Calculated properties

Sn2PtSSe5 in Cm, sheet, 1 layer
functional: rev-vdW-DF2
E_f: -0.3 eV/atom

(010)-oriented NbTaC₂ surface in R-3m, d_slab = 6.3 Å
functional: DFT (PBEsol)
average nearest-neighbour interatomic distance: 2.120 Å
film thickness t from the outermost nuclear positions: 4.707 Å
shortest interatomic contact: 2.063 Å

Ga₃InSe₃S in P3m1, substitutional Pb on the In site (Pb_{In}), 1-in-4 replacement
functional: DFT-LDA
remark: doubtful: the moment doesn't fit the electron count, so bands are partly filled on this k-mesh
total spin moment per cell: 0.577 μ_B
maximum site-projected spin moment: 0.097 μ_B

(110)-oriented CuNi surface in Pm-3m, d_slab = 5.9 Å
functional: DFT (PBEsol)
surface energy: 2.1 J m-2

AlB₅As₆ in Pm, neutral As vacancy (V_{As}) (site 4 of 6), 24-atom supercell, elemental reference states
functional: DFT (PBEsol)
remark: doubtful
ΔEf: 1.9 eV

(100)-oriented HgTe surface in I-4m2, d_slab = 8.8 Å
functional: DFT (PBE)
electron work function: 4.6 eV
experiment: HgTe (F-43m): work function = 5.9 eV

rhombohedral CrCl₃, two-dimensional (2D) nanosheet, 2L
functional: r2SCAN+rVV10
cleaving energy: 0.2 J m-2

4H diamond (C) in P6₃/mmc, (0001) facet, d_slab = 12.4 Å, hydrogen termination
functional: PBEsol+D3(BJ)
E_vac − E_VBM: 3.2 eV

Hf₃S₅Te in R3, two-dimensional (2D) nanosheet, 1L nanosheet
functional: PBE+D3(BJ)
conduction-band effective mass: 0.40 m₀

Bi₃Ca₂K₅ in I4/mmm
functional: PET-OMAD-S (machine-learned potential)
cell volume per atom: 40 A^3/atom

ZnCdCl₄ in C2/m
functional: PBE+D3(BJ)
remark: doubtful
hole effective mass mh* harmonically averaged over directions: 1.401 m₀

rock-salt InN in Fm-3m
functional: PBE+D3
remark: doubtful
electronic DOS in a window of about ±0.2 eV centered on the Fermi energy: 0.017 states/eV per atom

Bi₃SbTe₆ in Pm, two-dimensional (2D) nanosheet, 2L
functional: LDA (VWN)
theoretical lowest direct band-gap energy E_dir: 0.507 eV

reidite (ZrSiO₄) in I4₁/a, neutral Si vacancy (V_{Si}), supercell of 24 atoms
functional: DFT (PBE)
average nearest-neighbor outward relaxation at the defect site: 0.217 Å
largest atomic shift in the host crystal: 0.226 Å

3R-MoTe₂, two-dimensional (2D) nanosheet, 1L nanosheet
functional: DFT (r2SCAN)
remark: doubtful: it includes the strain energy of another functional's geometry
E_f: -0.3 eV/atom

LaY5Al2O12 in Cm
functional: DFT (PBEsol)
E_f: -3.5 eV/atom